DFT results

formula; case; method; remark; result
Si diffusion along the Σ5 (210)[001] symmetric tilt grain boundary in fcc Cu; -; RPBE; the same calculation in r2SCAN missed its lab check; "diffusion activation energy along [001], including any defect formation 0.74 eV; diffusion activation energy along [1-20], including any defect formation 0.94 eV; activation energy in the easiest direction minus the bulk value -0.82 eV; difference between grain-boundary and bulk activation energies plus segregation energy (lowest-barrier direction) -1.17 eV"
W self-diffusion along the Σ5 (310)[001] symmetric tilt grain boundary in bcc W; -; r2SCAN meta-GGA; this method missed its lab check; "diffusion activation energy along [001], including any defect formation 3.37 eV; diffusion activation energy along [1-30], including any defect formation 4.05 eV; activation energy in the easiest direction minus the bulk value -2.12 eV"
C diffusion along the Σ3(112)[1-10] symmetric tilt GB in bcc Mo; -; DFT (PBEsol); the same calculation in r2SCAN missed its lab check; "diffusion activation energy along [1-10], including any defect formation 2.03 eV; diffusion activation energy along [11-1], including any defect formation 2.26 eV; activation energy in the easiest direction minus the bulk value 0.70 eV; difference between grain-boundary and bulk activation energies plus segregation energy (lowest-barrier direction) -0.63 eV"
S diffusion in bulk fcc Ag; -; r2SCAN meta-GGA; this method missed its lab check; sum of migration energy and any defect formation energy 1.14 eV
C diffusion in bulk hcp Ru; -; DFT (PBEsol); the same calculation in r2SCAN missed its lab check; sum of migration energy and any defect formation energy 1.58 eV
Cu grain-boundary diffusion in fcc Au along the Σ5 (310)[001] symmetric tilt boundary; -; RPBE; the same calculation in r2SCAN missed its lab check; diffusion activation energy along [001], including any defect formation 0.61 eV
H diffusion along the coincidence interface of Rh(111) with Al-terminated α-Al2O3(0001); surface cell ratio 3:1, misorientation 30°, ε1 = -2.2% and ε2 = -2.2% in Al₂O₃; DFT (PBEsol); "the same calculation in r2SCAN missed its lab check; an idealized interface; the cell's two interfaces act on each other across the thin layer"; "diffusion activation energy along [-101], including any defect formation 0.31 eV; diffusion activation energy along [1-21], including any defect formation 0.31 eV; activation energy in the easiest direction minus the bulk value -0.18 eV; difference between grain-boundary and bulk activation energies plus segregation energy (lowest-barrier direction) -0.16 eV"
self-diffusion in the iridium crystal lattice; -; r2SCAN meta-GGA; this method missed its lab check; sum of migration energy and any defect formation energy 4.33 eV
O diffusion along the Σ3 (112)[1-10] symmetric tilt grain boundary in fcc Al; -; DFT (PBEsol); the same calculation in r2SCAN missed its lab check; "diffusion activation energy along [1-10], including any defect formation 0.39 eV; diffusion activation energy along [11-1], including any defect formation 0.93 eV; activation energy in the easiest direction minus the bulk value -0.65 eV; difference between grain-boundary and bulk activation energies plus segregation energy (lowest-barrier direction) -0.74 eV"
C diffusion along the Σ11 (113)[1-10] symmetric tilt grain boundary in fcc Rh; -; RPBE; the same calculation in r2SCAN missed its lab check; "diffusion activation energy along [1-10], including any defect formation 1.11 eV; diffusion activation energy along [33-2], including any defect formation 1.23 eV; activation energy in the easiest direction minus the bulk value -0.43 eV; difference between grain-boundary and bulk activation energies plus segregation energy (lowest-barrier direction) -0.66 eV"